Pb5ZrTi4O15 (PZT 20/80) (space group Cmm2, orthorhombic), n-type carriers by r²SCAN + spin-orbit coupling → Seebeck coefficient at 900 K and a carrier concentration of 1e+18 cm⁻³ -697 uV/K, Seebeck coefficient at 900 K and a carrier concentration of 1e+19 cm⁻³ -499 uV/K, Seebeck coefficient at 900 K and a carrier concentration of 1e+20 cm⁻³ -300 uV/K, Seebeck coefficient at 900 K and a carrier concentration of 1e+21 cm⁻³ -103 uV/K
AlSb (aluminum antimonide) (space group P4_2/mnm, tetragonal), positive charge carriers (holes) by r²SCAN + spin-orbit coupling (remark: The undoped crystal's own electrons and holes change the coefficient by 10 μV/K or more up to 10¹⁸ per cm³ at 900 K, and the second set's often at heavier doping and lower temperature too. Those values hang on the gap, and on giving electrons and holes the same relaxation time. r2SCAN usually makes a gap too narrow. HSE06 gives these bands a gap of 1.12 eV) → Seebeck coefficient at 900 K and a carrier concentration of 1e+18 cm⁻³ 529 uV/K, Seebeck coefficient at 900 K and a carrier concentration of 1e+19 cm⁻³ 396 uV/K, Seebeck coefficient at 900 K and a carrier concentration of 1e+20 cm⁻³ 215 uV/K, Seebeck coefficient at 900 K and a carrier concentration of 1e+21 cm⁻³ 88 uV/K
BiPd2Y (space group Fm-3m, cubic), n-type carriers by r²SCAN + spin-orbit coupling (remark: The undoped crystal's own electrons and holes change the coefficient by 10 μV/K or more up to 10²¹ per cm³ at 300 K, up to 10²¹ at 600 K and up to 10²¹ at 900 K, and the second set's often at heavier doping and lower temperature too. Those values, of which some even have their sign reversed, hang on the overlap, and on giving electrons and holes the same relaxation time. HSE06 gives these bands no gap) → Seebeck coefficient at 900 K and a carrier concentration of 1e+18 cm⁻³ 2 uV/K, Seebeck coefficient at 900 K and a carrier concentration of 1e+19 cm⁻³ 2 uV/K, Seebeck coefficient at 900 K and a carrier concentration of 1e+20 cm⁻³ 0 uV/K, Seebeck coefficient at 900 K and a carrier concentration of 1e+21 cm⁻³ -17 uV/K
huntite-type yttrium gallium borate, positive charge carriers (holes) by r²SCAN + spin-orbit coupling (remark: The holes are so heavy that they may hop rather than move in bands, which the calculation assumes) → Seebeck coefficient at 900 K and a carrier concentration of 1e+18 cm⁻³ 813 uV/K, Seebeck coefficient at 900 K and a carrier concentration of 1e+19 cm⁻³ 614 uV/K, Seebeck coefficient at 900 K and a carrier concentration of 1e+20 cm⁻³ 416 uV/K, Seebeck coefficient at 900 K and a carrier concentration of 1e+21 cm⁻³ 215 uV/K
CdGeAsP (space group Cc), holes by r²SCAN + spin-orbit coupling (remark: The undoped crystal's own electrons and holes change the coefficient by 10 μV/K or more up to 10¹⁸ per cm³ at 900 K, and the second set's often at heavier doping and lower temperature too. Those values hang on the gap, and on giving electrons and holes the same relaxation time. r2SCAN usually makes a gap too narrow. HSE06 gives these bands a gap of 1.06 eV) → Seebeck coefficient at 900 K and a carrier concentration of 1e+18 cm⁻³ 395 uV/K, Seebeck coefficient at 900 K and a carrier concentration of 1e+19 cm⁻³ 425 uV/K, Seebeck coefficient at 900 K and a carrier concentration of 1e+20 cm⁻³ 252 uV/K, Seebeck coefficient at 900 K and a carrier concentration of 1e+21 cm⁻³ 118 uV/K
AgTaF6 (silver hexafluorotantalate) (space group R-3, rhombohedral), positive charge carriers (holes) by r²SCAN + spin-orbit coupling (remark: The holes are so heavy that they may hop rather than move in bands, which the calculation assumes) → Seebeck coefficient at 900 K and a carrier concentration of 1e+18 cm⁻³ 889 uV/K, Seebeck coefficient at 900 K and a carrier concentration of 1e+19 cm⁻³ 690 uV/K, Seebeck coefficient at 900 K and a carrier concentration of 1e+20 cm⁻³ 492 uV/K, Seebeck coefficient at 900 K and a carrier concentration of 1e+21 cm⁻³ 291 uV/K
TiS2 (titanium disulfide) (space group P6_3mc, hexagonal), positive charge carriers (holes) by r²SCAN + spin-orbit coupling (remark: The undoped crystal's own electrons and holes change the coefficient by 10 μV/K or more up to 10¹⁸ per cm³ at 300 K, up to 10²⁰ at 600 K and up to 10²⁰ at 900 K, and the second set's often at heavier doping and lower temperature too. Those values hang on the gap, and on giving electrons and holes the same relaxation time. r2SCAN usually makes a gap too narrow. HSE06 gives these bands a gap of 0.68 eV) → Seebeck coefficient at 900 K and a carrier concentration of 1e+18 cm⁻³ 61 uV/K, Seebeck coefficient at 900 K and a carrier concentration of 1e+19 cm⁻³ 71 uV/K, Seebeck coefficient at 900 K and a carrier concentration of 1e+20 cm⁻³ 140 uV/K, Seebeck coefficient at 900 K and a carrier concentration of 1e+21 cm⁻³ 101 uV/K
CdZnSeS (space group P3m1), holes by HSE06 + spin-orbit coupling → Seebeck coefficient at 900 K and a carrier concentration of 1e+18 cm⁻³ 639 uV/K, Seebeck coefficient at 900 K and a carrier concentration of 1e+19 cm⁻³ 442 uV/K, Seebeck coefficient at 900 K and a carrier concentration of 1e+20 cm⁻³ 256 uV/K, Seebeck coefficient at 900 K and a carrier concentration of 1e+21 cm⁻³ 118 uV/K
ordered MgTe0.25Se0.75 (space group R3m, rhombohedral), positive charge carriers (holes) by HSE06 + spin-orbit coupling → Seebeck coefficient at 900 K and a carrier concentration of 1e+18 cm⁻³ 548 uV/K, Seebeck coefficient at 900 K and a carrier concentration of 1e+19 cm⁻³ 350 uV/K, Seebeck coefficient at 900 K and a carrier concentration of 1e+20 cm⁻³ 158 uV/K, Seebeck coefficient at 900 K and a carrier concentration of 1e+21 cm⁻³ 65 uV/K
ordered CdTe0.75S0.25 (space group Pmm2, orthorhombic), positive charge carriers (holes) by HSE06 + spin-orbit coupling → Seebeck coefficient at 900 K and a carrier concentration of 1e+18 cm⁻³ 609 uV/K, Seebeck coefficient at 900 K and a carrier concentration of 1e+19 cm⁻³ 413 uV/K, Seebeck coefficient at 900 K and a carrier concentration of 1e+20 cm⁻³ 225 uV/K, Seebeck coefficient at 900 K and a carrier concentration of 1e+21 cm⁻³ 78 uV/K
orthorhombic distrontium germanide, positive charge carriers (holes) by HSE06 + spin-orbit coupling → Seebeck coefficient at 900 K and a carrier concentration of 1e+18 cm⁻³ 81 uV/K, Seebeck coefficient at 900 K and a carrier concentration of 1e+19 cm⁻³ 476 uV/K, Seebeck coefficient at 900 K and a carrier concentration of 1e+20 cm⁻³ 299 uV/K, Seebeck coefficient at 900 K and a carrier concentration of 1e+21 cm⁻³ 133 uV/K
RbSrCO3F (space group P-6m2, hexagonal), n-type carriers by HSE06 + spin-orbit coupling → Seebeck coefficient at 900 K and a carrier concentration of 1e+18 cm⁻³ -563 uV/K, Seebeck coefficient at 900 K and a carrier concentration of 1e+19 cm⁻³ -366 uV/K, Seebeck coefficient at 900 K and a carrier concentration of 1e+20 cm⁻³ -179 uV/K